Simulation summary

Calculations on ZnWO$_{4}$(010) surface in P2/c with DFT-r2SCAN yield a surface formation energy of 0.5 J m⁻².

With DFT-r2SCAN, we obtain for Na$_{3}$VO$_{4}$(012) surface in P$\bar{1}$ a surface formation energy of 0.4 J m⁻².

With r2SCAN+rVV10, we obtain for Pt$_{3}$Rh$_{4}$Se$_{13}$(0001) surface in P3 a surface formation energy of 0.3 J m⁻².

Calculations on the (211) surface of HfGe in Pnma with DFT-r2SCAN yield a surface formation energy of 1.5 J m⁻².

Calculations on 4H-GaSb(11$\bar{2}$0) surface with DFT-r2SCAN yield a surface formation energy of 0.5 J m⁻².

Calculations on the (11-20) surface of Ca27PdC27Se8 in P-6m2 with DFT-r2SCAN yield a surface formation energy of 0.9 J m⁻².

Calculations on Ag$_{7}$MnO$_{12}$(111) surface in F$\bar{4}$3m (spin polarisation off) with DFT-r2SCAN yield a surface formation energy of 0.6 J m⁻².

With DFT-r2SCAN, we obtain for Ag$_{5}$MgBeAl$_{5}$Te$_{12}$(10$\bar{1}$) surface in C2 a surface formation energy of 0.4 J m⁻².

Calculations on CoGaAl$_{2}$O$_{6}$(10$\bar{1}$) surface in P2/c (spin polarisation off) with DFT-r2SCAN yield a surface formation energy of 2.1 J m⁻².

With DFT-r2SCAN, we obtain for the (131) surface of LaZr3N5 in Cmcm a surface formation energy of 1.4 J m⁻².

With DFT-r2SCAN, we obtain for the (001) surface of Ca2DyTaO6 in P21/c a surface formation energy of 1.2 J m⁻².

Calculations on TaB(131) surface in Cmcm with DFT-r2SCAN yield a surface formation energy of 3.6 J m⁻².

Calculations on Pd$_{3}$Pb$_{3}$Bi$_{4}$(010) surface in Cmcm with DFT-r2SCAN yield a surface formation energy of 0.5 J m⁻².

Calculations on the (210) surface of PdSnTe in P213 with DFT-r2SCAN yield a surface formation energy of 0.6 J m⁻².

Calculations on a (11$\bar{2}$3)-oriented surface of Ca$_{4}$Ga$_{6}$O$_{12}$(O$_{2}$) in R3m with DFT-r2SCAN (remark: may be polar) yield a surface formation energy of 1.2 J m⁻².

With r2SCAN+rVV10, we obtain for Cs$_{8}$(SH)$_{4}$(SeH)$_{3}$F(110) surface in Pm a surface formation energy of 0.2 J m⁻².